Compound	Case	Theory	Remark	Mean nearest-neighbour distance of titanium [angstrom]	Shortest Ti nearest-neighbor distance [angstrom]	Longest bond length around Ti [angstrom]	Ti off-centering distance [angstrom]	Average distance from the original host atom to its nearest neighbors before substitution [angstrom]
rutile GeO<sub>2</sub> (P42/mnm) doped with Ti on 2.08% of the Ge sites (7.5×10²⁰ cm⁻³)	periodic array of neutral dopants, at the undoped r2SCAN lattice, site symmetry mmm	r2SCAN	not checked against measurements	1.937	1.929	1.953	0.00	1.888